cubic Zn4B6O12Se (110) surface in I-43m, cubic / DFT-r2SCAN (remark: may be polar) / surface energy 1.45 J/m2